Computed values

gaseous TiF2Cl, name: chlorodifluorotitanium
functional: binary-encounter-Bethe (BEB) theory on Hartree-Fock orbitals with an ωB97M-V threshold
remark: not checked against measurements; Hartree-Fock's electronic state may differ from DFT's; may be too high, from the shift of the highest orbital
electron-impact ionization rate constant (Maxwellian EEDF, Te = 2 eV): 3e-16 m³/s
electron-impact ionization rate constant (Maxwellian EEDF, Te = 3 eV): 2.2e-15 m³/s
electron-impact ionization rate constant (Maxwellian EEDF, Te = 5 eV): 1.3e-14 m³/s
electron-impact ionization rate constant (Maxwellian EEDF, Te = 10 eV): 6.1e-14 m³/s

gaseous AlEt, name: ethylaluminium
functional: binary-encounter-Bethe (BEB) theory on Hartree-Fock orbitals with an ωB97M-V threshold
remark: not checked against measurements
electron-impact ionization rate constant (Maxwellian EEDF, Te = 2 eV): 1e-15 m³/s
electron-impact ionization rate constant (Maxwellian EEDF, Te = 3 eV): 5.2e-15 m³/s
electron-impact ionization rate constant (Maxwellian EEDF, Te = 5 eV): 2.3e-14 m³/s
electron-impact ionization rate constant (Maxwellian EEDF, Te = 10 eV): 8.9e-14 m³/s

gaseous Zn(OH)(Me-amd), name: (N,N'-dimethylacetamidinato)(hydroxo)zinc
functional: binary-encounter-Bethe (BEB) theory on Hartree-Fock orbitals with an ωB97M-V threshold
remark: not checked against measurements
electron-impact ionization rate constant (Maxwellian EEDF, Te = 2 eV): 5.4e-16 m³/s
electron-impact ionization rate constant (Maxwellian EEDF, Te = 3 eV): 3.5e-15 m³/s
electron-impact ionization rate constant (Maxwellian EEDF, Te = 5 eV): 2.1e-14 m³/s
electron-impact ionization rate constant (Maxwellian EEDF, Te = 10 eV): 1.1e-13 m³/s

gaseous Nb(NtBu)(NEt2)3, name: (tert-butylimido)tris(diethylamido)niobium (TBTDEN)
functional: binary-encounter-Bethe (BEB) theory on Hartree-Fock orbitals with an ωB97M-V threshold
remark: not checked against measurements; Hartree-Fock's electronic state may differ from DFT's
electron-impact ionization rate constant (Maxwellian EEDF, Te = 2 eV): 1.5e-15 m³/s
electron-impact ionization rate constant (Maxwellian EEDF, Te = 3 eV): 1.1e-14 m³/s
electron-impact ionization rate constant (Maxwellian EEDF, Te = 5 eV): 6.8e-14 m³/s
electron-impact ionization rate constant (Maxwellian EEDF, Te = 10 eV): 3.6e-13 m³/s

gaseous ZrCl(OH)3, name: chlorotrihydroxozirconium
functional: binary-encounter-Bethe (BEB) theory on Hartree-Fock orbitals with an ωB97M-V threshold
remark: not checked against measurements; Hartree-Fock's electronic state may differ from DFT's
electron-impact ionization rate constant (Maxwellian EEDF, Te = 2 eV): 1.9e-16 m³/s
electron-impact ionization rate constant (Maxwellian EEDF, Te = 3 eV): 1.8e-15 m³/s
electron-impact ionization rate constant (Maxwellian EEDF, Te = 5 eV): 1.4e-14 m³/s
electron-impact ionization rate constant (Maxwellian EEDF, Te = 10 eV): 7.6e-14 m³/s

gaseous CuCl(N2), name: chloro(dinitrogen)copper
functional: binary-encounter-Bethe (BEB) theory on Hartree-Fock orbitals with an ωB97M-V threshold
remark: not checked against measurements; Hartree-Fock's electronic state may differ from DFT's
electron-impact ionization rate constant (Maxwellian EEDF, Te = 2 eV): 2.7e-16 m³/s
electron-impact ionization rate constant (Maxwellian EEDF, Te = 3 eV): 2e-15 m³/s
electron-impact ionization rate constant (Maxwellian EEDF, Te = 5 eV): 1.2e-14 m³/s
electron-impact ionization rate constant (Maxwellian EEDF, Te = 10 eV): 5.8e-14 m³/s

gaseous BCl2(NHtBu), name: (tert-butylamino)dichloroborane
functional: binary-encounter-Bethe (BEB) theory on Hartree-Fock orbitals with an ωB97M-V threshold
remark: not checked against measurements
electron-impact ionization rate constant (Maxwellian EEDF, Te = 2 eV): 2.8e-16 m³/s
electron-impact ionization rate constant (Maxwellian EEDF, Te = 3 eV): 2.7e-15 m³/s
electron-impact ionization rate constant (Maxwellian EEDF, Te = 5 eV): 2.1e-14 m³/s
electron-impact ionization rate constant (Maxwellian EEDF, Te = 10 eV): 1.2e-13 m³/s

gaseous B(CF3)3, name: tris(trifluoromethyl)borane
functional: binary-encounter-Bethe (BEB) theory on Hartree-Fock orbitals with an ωB97M-V threshold
remark: not checked against measurements; its ionization threshold is unsure
electron-impact ionization rate constant (Maxwellian EEDF, Te = 2 eV): 2e-17 m³/s
electron-impact ionization rate constant (Maxwellian EEDF, Te = 3 eV): 3.4e-16 m³/s
electron-impact ionization rate constant (Maxwellian EEDF, Te = 5 eV): 4.4e-15 m³/s
electron-impact ionization rate constant (Maxwellian EEDF, Te = 10 eV): 4.2e-14 m³/s

gaseous SnMeBr, name: bromo(methyl)tin
functional: binary-encounter-Bethe (BEB) theory on Hartree-Fock orbitals with an ωB97M-V threshold
remark: not checked against measurements
electron-impact ionization rate constant (Maxwellian EEDF, Te = 2 eV): 6.1e-16 m³/s
electron-impact ionization rate constant (Maxwellian EEDF, Te = 3 eV): 4.1e-15 m³/s
electron-impact ionization rate constant (Maxwellian EEDF, Te = 5 eV): 2.3e-14 m³/s
electron-impact ionization rate constant (Maxwellian EEDF, Te = 10 eV): 9.9e-14 m³/s

gaseous In(acac)3, name: tris(acetylacetonato)indium
functional: binary-encounter-Bethe (BEB) theory on Hartree-Fock orbitals with an ωB97M-V threshold
remark: not checked against measurements
electron-impact ionization rate constant (Maxwellian EEDF, Te = 2 eV): 1.3e-15 m³/s
electron-impact ionization rate constant (Maxwellian EEDF, Te = 3 eV): 8.7e-15 m³/s
electron-impact ionization rate constant (Maxwellian EEDF, Te = 5 eV): 5.3e-14 m³/s
electron-impact ionization rate constant (Maxwellian EEDF, Te = 10 eV): 2.8e-13 m³/s

gaseous ZnEt(iBu), name: ethyl(isobutyl)zinc
functional: binary-encounter-Bethe (BEB) theory on Hartree-Fock orbitals with an ωB97M-V threshold
remark: not checked against measurements
electron-impact ionization rate constant (Maxwellian EEDF, Te = 2 eV): 4.8e-16 m³/s
electron-impact ionization rate constant (Maxwellian EEDF, Te = 3 eV): 3.7e-15 m³/s
electron-impact ionization rate constant (Maxwellian EEDF, Te = 5 eV): 2.4e-14 m³/s
electron-impact ionization rate constant (Maxwellian EEDF, Te = 10 eV): 1.3e-13 m³/s

gaseous InMe3(py), name: trimethyl(pyridine)indium
functional: binary-encounter-Bethe (BEB) theory on Hartree-Fock orbitals with an ωB97M-V threshold
remark: not checked against measurements
electron-impact ionization rate constant (Maxwellian EEDF, Te = 2 eV): 8.7e-16 m³/s
electron-impact ionization rate constant (Maxwellian EEDF, Te = 3 eV): 6e-15 m³/s
electron-impact ionization rate constant (Maxwellian EEDF, Te = 5 eV): 3.5e-14 m³/s
electron-impact ionization rate constant (Maxwellian EEDF, Te = 10 eV): 1.8e-13 m³/s

gaseous RhF(CO)3, name: tricarbonylfluororhodium
functional: binary-encounter-Bethe (BEB) theory on Hartree-Fock orbitals with an ωB97M-V threshold
remark: not checked against measurements; Hartree-Fock's electronic state may differ from DFT's
electron-impact ionization rate constant (Maxwellian EEDF, Te = 2 eV): 1.9e-16 m³/s
electron-impact ionization rate constant (Maxwellian EEDF, Te = 3 eV): 1.6e-15 m³/s
electron-impact ionization rate constant (Maxwellian EEDF, Te = 5 eV): 1.1e-14 m³/s
electron-impact ionization rate constant (Maxwellian EEDF, Te = 10 eV): 6.8e-14 m³/s

gaseous Al(SiH3)3, name: tris(silyl)aluminium
functional: binary-encounter-Bethe (BEB) theory on Hartree-Fock orbitals with an ωB97M-V threshold
remark: not checked against measurements
electron-impact ionization rate constant (Maxwellian EEDF, Te = 2 eV): 7.9e-16 m³/s
electron-impact ionization rate constant (Maxwellian EEDF, Te = 3 eV): 5.6e-15 m³/s
electron-impact ionization rate constant (Maxwellian EEDF, Te = 5 eV): 3.2e-14 m³/s
electron-impact ionization rate constant (Maxwellian EEDF, Te = 10 eV): 1.5e-13 m³/s

gaseous HNCO, name: isocyanic acid
functional: binary-encounter-Bethe (BEB) theory on Hartree-Fock orbitals with an ωB97M-V threshold
remark: not checked against measurements
electron-impact ionization rate constant (Maxwellian EEDF, Te = 2 eV): 4.2e-17 m³/s
electron-impact ionization rate constant (Maxwellian EEDF, Te = 3 eV): 4.5e-16 m³/s
electron-impact ionization rate constant (Maxwellian EEDF, Te = 5 eV): 3.7e-15 m³/s
electron-impact ionization rate constant (Maxwellian EEDF, Te = 10 eV): 2.4e-14 m³/s

gaseous SnMe3Et, name: ethyltrimethyltin
functional: binary-encounter-Bethe (BEB) theory on Hartree-Fock orbitals with an ωB97M-V threshold
remark: not checked against measurements
electron-impact ionization rate constant (Maxwellian EEDF, Te = 2 eV): 4.7e-16 m³/s
electron-impact ionization rate constant (Maxwellian EEDF, Te = 3 eV): 3.8e-15 m³/s
electron-impact ionization rate constant (Maxwellian EEDF, Te = 5 eV): 2.5e-14 m³/s
electron-impact ionization rate constant (Maxwellian EEDF, Te = 10 eV): 1.3e-13 m³/s

gaseous Ru(cod)(CO), name: carbonyl(1,5-cyclooctadiene)ruthenium
functional: binary-encounter-Bethe (BEB) theory on Hartree-Fock orbitals with an ωB97M-V threshold
remark: not checked against measurements; Hartree-Fock's electronic state may differ from DFT's
electron-impact ionization rate constant (Maxwellian EEDF, Te = 2 eV): 1.5e-15 m³/s
electron-impact ionization rate constant (Maxwellian EEDF, Te = 3 eV): 8.7e-15 m³/s
electron-impact ionization rate constant (Maxwellian EEDF, Te = 5 eV): 4.5e-14 m³/s
electron-impact ionization rate constant (Maxwellian EEDF, Te = 10 eV): 2.1e-13 m³/s

gaseous YI2, name: yttrium diiodide
functional: binary-encounter-Bethe (BEB) theory on Hartree-Fock orbitals with an ωB97M-V threshold
remark: not checked against measurements; Hartree-Fock's electronic state may differ from DFT's
electron-impact ionization rate constant (Maxwellian EEDF, Te = 2 eV): 1.7e-15 m³/s
electron-impact ionization rate constant (Maxwellian EEDF, Te = 3 eV): 9.1e-15 m³/s
electron-impact ionization rate constant (Maxwellian EEDF, Te = 5 eV): 4.2e-14 m³/s
electron-impact ionization rate constant (Maxwellian EEDF, Te = 10 eV): 1.6e-13 m³/s

gaseous SbH2(NEtMe), name: (ethylmethylamido)dihydridoantimony
functional: binary-encounter-Bethe (BEB) theory on Hartree-Fock orbitals with an ωB97M-V threshold
remark: not checked against measurements
electron-impact ionization rate constant (Maxwellian EEDF, Te = 2 eV): 6.9e-16 m³/s
electron-impact ionization rate constant (Maxwellian EEDF, Te = 3 eV): 4.5e-15 m³/s
electron-impact ionization rate constant (Maxwellian EEDF, Te = 5 eV): 2.5e-14 m³/s
electron-impact ionization rate constant (Maxwellian EEDF, Te = 10 eV): 1.2e-13 m³/s

gaseous RuBr4, name: ruthenium tetrabromide
functional: binary-encounter-Bethe (BEB) theory on Hartree-Fock orbitals with an ωB97M-V threshold
remark: not checked against measurements; Hartree-Fock's electronic state may differ from DFT's
electron-impact ionization rate constant (Maxwellian EEDF, Te = 2 eV): 6.1e-16 m³/s
electron-impact ionization rate constant (Maxwellian EEDF, Te = 3 eV): 4.8e-15 m³/s
electron-impact ionization rate constant (Maxwellian EEDF, Te = 5 eV): 3.1e-14 m³/s
electron-impact ionization rate constant (Maxwellian EEDF, Te = 10 eV): 1.5e-13 m³/s

gaseous AlMe(SMe), name: (methanethiolato)(methyl)aluminium
functional: binary-encounter-Bethe (BEB) theory on Hartree-Fock orbitals with an ωB97M-V threshold
remark: not checked against measurements
electron-impact ionization rate constant (Maxwellian EEDF, Te = 2 eV): 9.7e-16 m³/s
electron-impact ionization rate constant (Maxwellian EEDF, Te = 3 eV): 5.4e-15 m³/s
electron-impact ionization rate constant (Maxwellian EEDF, Te = 5 eV): 2.7e-14 m³/s
electron-impact ionization rate constant (Maxwellian EEDF, Te = 10 eV): 1.1e-13 m³/s

gaseous ZrCl3(OEt), name: trichloro(ethoxo)zirconium
functional: binary-encounter-Bethe (BEB) theory on Hartree-Fock orbitals with an ωB97M-V threshold
remark: not checked against measurements; Hartree-Fock's electronic state may differ from DFT's
electron-impact ionization rate constant (Maxwellian EEDF, Te = 2 eV): 2.8e-16 m³/s
electron-impact ionization rate constant (Maxwellian EEDF, Te = 3 eV): 2.9e-15 m³/s
electron-impact ionization rate constant (Maxwellian EEDF, Te = 5 eV): 2.2e-14 m³/s
electron-impact ionization rate constant (Maxwellian EEDF, Te = 10 eV): 1.3e-13 m³/s

gaseous InBr3(OMe2), name: tribromo(dimethyl ether)indium
functional: binary-encounter-Bethe (BEB) theory on Hartree-Fock orbitals with an ωB97M-V threshold
remark: not checked against measurements
electron-impact ionization rate constant (Maxwellian EEDF, Te = 2 eV): 6.5e-16 m³/s
electron-impact ionization rate constant (Maxwellian EEDF, Te = 3 eV): 5.3e-15 m³/s
electron-impact ionization rate constant (Maxwellian EEDF, Te = 5 eV): 3.4e-14 m³/s
electron-impact ionization rate constant (Maxwellian EEDF, Te = 10 eV): 1.7e-13 m³/s

gaseous SiMe2(OH)2, name: dihydroxydimethylsilane
functional: binary-encounter-Bethe (BEB) theory on Hartree-Fock orbitals with an ωB97M-V threshold
remark: not checked against measurements
electron-impact ionization rate constant (Maxwellian EEDF, Te = 2 eV): 1.3e-16 m³/s
electron-impact ionization rate constant (Maxwellian EEDF, Te = 3 eV): 1.4e-15 m³/s
electron-impact ionization rate constant (Maxwellian EEDF, Te = 5 eV): 1.1e-14 m³/s
electron-impact ionization rate constant (Maxwellian EEDF, Te = 10 eV): 6.9e-14 m³/s